Compound & Space group & Case & Method & Remark & Result \\
\hline
Cu$_3$AgBr$_4$ & P-43m, no. 215 & - & GFN1-xTB (tight binding) & - & volume per atom 26.1 Å³ per atom \\
Ti$_3$Ta$_3$C$_4$Si$_2$ & P3m1, no. 156 & (10-10) in-plane biaxial strain of +4.5% & SevenNet-0 (machine-learned potential) & - & strain energy 46.06 meV atom⁻¹; average in-plane normal stress (+ tensile, − compressive) 12.92 GPa \\
Cs3HI2 & P4/mmm & - & PBE+D3(BJ) & doubtful & electron effective mass 0.78 mₑ \\
Ta3TiSi4 & Pm-3m & - & PET-OMat-S (machine-learned potential) & - & volume per atom 17.0 Å³ per atom \\
Bi$_2$TiFeO$_6$ & Amm2, no. 38 & -4.5% biaxial strain in (001), no Poisson relaxation & DFT (PBE) & - & net magnetic moment μ 0.40 μB per atom \\
Mg$_2$PtHg & P6$_3$/mmc, no. 194 & - & DFT (PBE) & doubtful: it includes the strain energy of another functional's geometry & formation energy from the elements -0.40 eV/atom \\
ordered Ge$_{0.75}$Si$_{0.25}$O$_2$ & R-3, no. 148 & (0001) in-plane biaxial strain of +1.2% & MACE-MPA-0 (machine-learned potential) & - & volume per atom 8.8 Å³ per atom \\
InGaBSb3 & Cm & - & DFT (PBE) & - & DOS near E$_F$ (about ±0.4 eV) 0.117 states/eV per atom \\
Sc2AlGa3Sb6 & Cm & at 1.5 GPa & r2SCAN meta-GGA & - & volume per atom 24.8 Å³ per atom \\
ordered Sn$_{0.25}$Si$_{0.75}$C & P-43m, no. 215 & (111) in-plane biaxial strain of +0.5% & DFT (PBEsol) & - & lattice parameter a 4.536 angstrom; ρ 4.467 g/cm3; mean nearest-neighbour distance 1.940 angstrom; shortest Si–neighbor distance in the first coordination shell 1.916 angstrom; largest Si–ligand distance in the first coordination shell 1.923 angstrom; (111) out-of-plane strain -0.152 % \\
Ba2SnTiO6 & P4/mmm & +1.5% biaxial strain in the (110) plane & DFT (PBEsol) & - & computed E$_g$ 2.19 eV \\
NaBiO$_2$ & C2/c, no. 15 & +1.5% [001] uniaxial strain & HSE06@PBE & - & computed minimum direct band gap 1.905 eV \\
α-Na$_2$CO$_3$ & - & - & PBE+D3(BJ) & - & electron effective mass 0.60 mₑ \\
ordered Cd$_{0.75}$Mg$_{0.25}$Se & R-3m, no. 166 & - & r2SCAN meta-GGA & - & volume per atom 22.4 Å³ per atom \\
BaScCoF$_7$ & C2/c, no. 15 & - & PBE+U & - & formation energy from the elements -3.66 eV/atom \\
Nd$_2$MnAs$_2$ & Cmcm, no. 63 & - & DFT (PBE) & - & formation energy from the elements -0.98 eV/atom \\